Formula, Symmetry, Method, Result
Ag3Zn4, "P6_3/m, hexagonal", r2SCAN meta-GGA, width of hyperbolic range 0.00 eV; mean interband ε2 from 800 to 2500 nm 51
Cr4CuSe8V, "F-43m, cubic", r2SCAN meta-GGA, electron density of states mass 2.2 m_e; effective density of conduction states at 300 K 8.3e+19 per cm³; distance to the next conduction band of its spin 0.09 eV; distance to the conduction bottom of the other spin 0.95 eV; hole mass 0.56 m_e; hole density of states mass 2.7 m_e